crystal & space group & case & functional & remark & result \\
\hline
Mg2CdZnSe4 & Pmm2 & - & HSE06 & - & formation energy per atom -1.11 eV per atom \\
As1 Ca1 Cl1 Mg1 & R3̄m & - & r²SCAN+D3(BJ) & without LO-TO splitting & highest Γ-point phonon frequency 302 1/cm \\
Nb1 O5 V1 & P2₁/m & - & CHGNet 0.3.0+D3(BJ) (machine-learned potential) & - & mean atomic volume 11.7 A^3/atom \\
Bi2 Eu1 Mn2 & P3̄m1 & - & PET-OMat-S (machine-learned potential) & not the ground state & incompressibility 27 GPa \\
Ag1 Sc1 Te2 & P3̄m1 & - & rev-vdW-DF2 & - & formation energy per atom -0.81 eV per atom \\
Ge1 Pb3 Sn4 & Pmm2 & - & r2SCAN & - & electronic DOS in a window of about ±0.2 eV centered on the Fermi energy 0.176 states/eV per atom \\
Ba2 N4 Ti1 Zr1 & P4mm & +2.4% (001) biaxial strain & r2SCAN & - & lowest zone-center optical phonon frequency (negative if imaginary) 77.37 1/cm \\
In1 Ir1 Zn1 Zr1 & F4̄3m & uniaxial [110] strain of -1% & PET-OMat-S (machine-learned potential) & - & strain energy per atom 0.127 meV/atom; uniaxial stress (tension positive) -0.297 GPa \\